Simulation summary

Task: estimate the RPBE//rev-vdW-DF2 result for cyclo[C(CH₂CH₃)CH₂CH₂CHCH](ads) on RuAl(110), Al/Ru-terminated (remark: the same calculation in rev-vdW-DF2 missed its lab check).
Answer: ΔEf [CH₄(g)/H₂(g) reference] 7.16 eV

Q: What does ωB97M-V/SMD//B3LYP-D4 give for the aqueous cleavage of the Al-O bond of [Al(OH)3-OSi(OH)3]⁻ (a cluster model of a silicate of Al) by H2O2 (keeping its O-O bond) (3 additional explicit water molecules, 1 M etchant, pathway in which the metal first binds the incoming group) (remark: this method missed its lab check; includes the metal's uptake of water; the metal may hold too few waters; forms with a further bridge, which can be much lower, were left out)?
A: The Gibbs free energy of the first transition state (Al-O bond formation and H transfer) relative to the separated reactants at 25 °C is 53.1 kJ mol⁻¹.

Task: estimate the r²SCAN+rVV10 result for Mg_2 on hydroxylated monoclinic HfO₂(1̄11), terminal OH density 2.3 nm⁻², bridging OH density 2.3 nm⁻² (lowest total energy among the structures sampled, no cluster-surface reaction) (remark: this method missed its lab check; may include a change of the surface itself).
Answer: binding energy per atom relative to isolated adatoms (positive = bound) 0.35 eV, reaction energy for cluster(N) → cluster(N−1) + isolated adatom, all adsorbed 0.69 eV, energy per atom relative to the bulk metal 0.62 eV and Eb = (E_slab + n E_atom − E_cluster/slab)/n 1.20 eV

Q: What does PBE0-D3(BJ)//ωB97X-D3(BJ) give for the gas-phase protolysis SiI2(CH3)2 + HI → SiI3CH3 + CH4 (remark: the same calculation in ωB97M-V missed its lab check on activation energies)?
A: The ΔH‡(298 K) relative to separated reactants on the singlet surface is 167.3 kJ mol⁻¹.

Q: What does rev-vdW-DF2 give for adsorbed I atom on MnP-structured RhSi(011) (setting b < a < c) with Si termination and a precoverage of 20.2 Rh per nm² (1.58 nm² surface supercell)?
A: The nearest-neighbour I_ads–Rh_surf distance is 2.67 Å.

Task: estimate the collision-limit rate theory on ωB97M-V//ωB97X-D3(BJ) result for the gas-phase proton-transfer reaction ScHBr₂ + H₂ → ScH₂Br + HBr (remark: this method missed its lab check on rates; no saddle was found, and the real rate may be far lower).
Answer: log10 of an upper bound on the fraction of collisions that lead to reaction at 100 °C in the high-pressure limit -28.9, log10 of an upper bound on the fraction of collisions that lead to reaction at 200 °C in the high-pressure limit -22.6, log10 of an upper bound on the fraction of collisions that lead to reaction at 300 °C in the high-pressure limit -18.6 and log10 of an upper bound on the fraction of collisions that lead to reaction at 400 °C in the high-pressure limit -15.7

Task: estimate the harmonic transition-state theory on rev-vdW-DF2 result for the reaction C2* → 2 C* on Al/Co-terminated CoAl(110) precovered with 3.3 I per nm² (0.91 nm² cell) (remark: this method missed its lab check on clean surfaces' barriers; the barrier may be too high, as the path starts above the reactants' lowest state; the saddle has no imaginary mode on a rigid slab; the surface itself rearranges).
Answer: base-10 logarithm of the forward reaction rate constant in s⁻¹ at 200 °C -6.8, base-10 logarithm of the forward reaction rate constant in s⁻¹ at 300 °C -3.4, base-10 logarithm of the forward reaction rate constant in s⁻¹ at 400 °C -1.0 and log10 of the backward rate constant in site⁻¹ s⁻¹ at 300 °C and unit coverages -4.8

Task: estimate the r²SCAN+rVV10 result for the band of the Si-H stretch of SiH bonded to three Si (3 modes per cell) at the reacting site after the step Si-H* + Hf(OMe)4 → Si-Hf(OMe)3* + MeOH on dimerized Si(100) slab (2×1 reconstruction, one terminal H per dimer atom) (1.2 nm² supercell) (remark: not checked against measurements; the product may have lower forms).
Answer: IR band intensity per simulation cell (electric field along the surface normal) 53 km/mol